Simulation summary

Within r²SCAN+rVV10, C18H15AgN4O4 [P-1] is found to have a 4d orbital population per Ag atom (occupied states) of 9.8, an occupied Ag 4d band center relative to the valence band maximum of -1.85 eV, a 2p orbital population per C atom (occupied states) of 2.7, an occupied C 2p band center relative to the valence band maximum of -5.52 eV, a 2p orbital population per O atom (occupied states) of 4.7 and an occupied O 2p band center relative to the valence band maximum of -3.87 eV.
SrMg5Al2 [Immm] was studied in DFT-r2SCAN, where its 450 nm reflectance equals 73 %, its 550 nm reflectance equals 70 %, its 633 nm reflectance equals 68 % and its 650 nm reflectance equals 67 %.
Within DFT-r2SCAN, AgGa4 [Cmcm] is found to have an Ag 4d PDOS at EF (states/eV/Ag atom) of 0.053, a Ga 4s PDOS at EF (states/eV/Ga atom) of 0.053 and a Ga 4p PDOS at EF (states/eV/Ga atom) of 0.28.
Hf3Zr3MnBi2 [P-62m] was studied in DFT-r2SCAN, where its maximum spin moment within an atomic sphere equals 2.87 μB.